| Compound | Symmetry | Functional | Formation energy per atom [eV atom⁻¹] |
|---|---|---|---|
| Cr$_2$NiIn intermetallic | P2$_1$/m, monoclinic | r²SCAN | -0.05 |
| PbSnI3 | P-3m1 | r2SCAN+rVV10 | -0.53 |